Calculated properties

transition-state theory on r2SCAN+rVV10 (no better than guessing on published processes) predicts that the initial uptake of RuO4 with no inhibitor on amorphous MoO3 (a proxy for native Mo oxide) versus amorphous SiO2 at OH coverages of 4.1 and 4.1 nm⁻² respectively (P_prec = 10 Pa) (remark: this method missed its lab check on sticking probabilities; first steps on ideal surfaces, not a film's selectivity; one patch of a glass that a learned potential made; the limits are for a further step that takes 1 s or no time; the slab has a lower form; this approach missed its lab check on selectivity; uptake on oxidised Mo is rough) has a log₁₀ of uptake rate on oxidized Mo over SiO2 (lower limit, 150 °C) of -9.5, a log₁₀ of uptake rate on oxidized Mo over SiO2 (lower limit, 250 °C) of -9.8, a log₁₀ of uptake rate on oxidized Mo over SiO2 (lower limit, 350 °C) of -10.1, a log10(r_ox-Mo/r_SiO2) upper bound (150 °C) of 15.6, a log10(r_ox-Mo/r_SiO2) upper bound (250 °C) of 15.2 and a log10(r_ox-Mo/r_SiO2) upper bound (350 °C) of 15.0.